{"formula": "Zn2GeSiP4", "sg": "I-4", "case": "electrons", "xc": "r2SCAN with spin–orbit coupling", "S at carrier concentration 1e+18 cm⁻³ and T = 600 K [μV/K]": -548, "S at carrier concentration 1e+19 cm⁻³ and T = 600 K [μV/K]": -353, "S at carrier concentration 1e+20 cm⁻³ and T = 600 K [μV/K]": -180, "S at carrier concentration 1e+21 cm⁻³ and T = 600 K [μV/K]": -87}